Calculated properties

Formula & Case & Theory & Remark & Activation barrier from the separately adsorbed reactants [eV] \\
\hline
reaction MoO2(acac)2* + H* → MoO2(acac)* + Hacac* on Mo(111) & Hacac: acetylacetone (enol), acac: acetylacetonate & RPBE//rev-vdW-DF2 & probably too high; only an estimate, as no saddle converged & 1.15 \\
the reaction Ni(dmap)2* + H* → Ni(dmap)* + Hdmap* on Al-terminated Ni2Al3(10-11) & Hdmap: 1-dimethylamino-2-propanol, dmap: 1-dimethylamino-2-propoxide & RPBE//rev-vdW-DF2 & the barrier may be far too high, as the path may not begin at the reactant's lowest pose; an earlier saddle may be higher & 1.87 \\
the reaction CHCHCCHCH* + O* → CHCHCCHC* + OH* on Rh(100) & - & RPBE//rev-vdW-DF2 & - & 0.80 \\
*AlH(CH3)2Cl + *RuCl(CO)3 → *Al(CH3)2Cl + *RuHCl(CO)3 on the mixed Al/Ru-terminated RuAl(110) surface & - & r2SCAN+rVV10//rev-vdW-DF2 & the same calculation in rev-vdW-DF2 missed its lab check; the path's real top is probably higher; only an estimate, as no saddle converged; the slab's lower magnetic state isn't used & 2.18 \\
the reaction cyclo[C(CH(CH2)(CH3))CHCHC(CH3)CHCH]* + O* → cyclo[C(C(CH2)(CH3))CHCHC(CH3)CHCH]* + OH* on Ru(10-15) & - & rev-vdW-DF2 & this method missed its lab check; a lower path, on which other bonds change too, may exist & 1.62 \\
reaction Al(CH3CH(CH2)CH3)* + H* → Al* + CH3CH(CH3)CH3* on Al-terminated D023-ZrAl3(110) & - & RPBE//rev-vdW-DF2 & - & 1.77 \\
surface step Ir(hfac)* + H* → Ir* + Hhfac* on Ir(111) & Hhfac: hexafluoroacetylacetone (enol), hfac: hexafluoroacetylacetonate & r2SCAN+rVV10//rev-vdW-DF2 & the same calculation in rev-vdW-DF2 missed its lab check; only an estimate, as no saddle converged & 1.08 \\
bimolecular surface step from Al(N(CH3)2)2* + NiCl2* to Al(N(CH3)2)2Cl* + NiCl* on NiAl(100) terminated by Al atoms & - & r2SCAN+rVV10//rev-vdW-DF2 & the same calculation in rev-vdW-DF2 missed its lab check; the saddle is only one stage's, and another may be higher; DFT didn't follow the whole path & 0.70 \\